Simulation summary

DFT-HSE06 predicts that a sheet of PbZnO2 in P4mm (2 layers) (remark: doubtful) has an ionization energy of 4.9 eV.